First-principles data

According to rev-vdW-DF2, MoOCl2 adspecies on the Si termination of Mo5Si3(110) has a shortest Mo–Si bond length between adsorbate and surface of 2.44 angstrom, a shortest Mo-Mo bond length at the adsorbate/surface interface of 2.83 angstrom, a shortest Cl–Mo bond length between adsorbate and surface of 2.50 angstrom, a shortest O–Si bond length between adsorbate and surface of 1.68 angstrom, a longest Mo-Cl bond length in the adsorbate of 2.77 angstrom and a Mo–O bond distance in the adsorbate of 1.96 angstrom.
According to rev-vdW-DF2, MoO2 adsorbed on Si-terminated tetragonal MoSi2(112) precovered with 12.1 O per nm² (1.24 nm² cell) (remark: the surface itself rearranges; the layer rearranges into a higher form than its reference, and a lower one may exist; the layer has a lower arrangement that the search missed; may include a further rebuilding of the surface) has a shortest Mo–Si bond length between adsorbate and surface of 2.41 angstrom, a shortest Mo-Mo bond length at the adsorbate/surface interface of 3.41 angstrom, a shortest O–Si bond length between adsorbate and surface of 1.69 angstrom and a longest Mo-O bond length in the adsorbate of 1.90 angstrom.